Computed values

| Compound | Symmetry | Theory | Result |
|---|---|---|---|
| Cd$_{11}$In | I4$_{1}$/amd, tetragonal | DFT-r2SCAN | density 8.04 g/cm³; energy above competing phases 38 meV/atom; cohesive energy 1.14 eV/atom; states at Fermi level 0.28 per eV per atom |
| FY$_{3}$Zr | Pm-3m, cubic | r2SCAN+rVV10 | volume 23.9 Å³/atom |
| Er$_{11}$Ir$_{4}$Tl$_{9}$ (100) | Cmmm, orthorhombic | DFT-r2SCAN | surface energy 1.03 J/m2 |
| Bi$_{3}$Fe$_{3}$O$_{12}$SrTi | R3, rhombohedral | r2SCAN+U | energy of formation -2.00 eV/atom |
| CaGe$_{4}$O$_{12}$Y$_{2}$ | Cmme, orthorhombic | r2SCAN with independent particles and HSE06's gap, at 589 nm | birefringence at 589 nm, if that lies below the direct gap 0.019; refractive index at 589 nm, if that lies below the direct gap 1.79 |
| Na4Ni3Sb2O10 | C2/m | r2SCAN+U | calculated least direct gap 2.80 eV |
| Zr3S | Cmcm | DFT-r2SCAN | bulk modulus 123 GPa |
| lithium tetracyanoborate | P-43m, cubic | perturbation theory (r2SCAN) | electronic permittivity, as AMSET was given it 2.1 |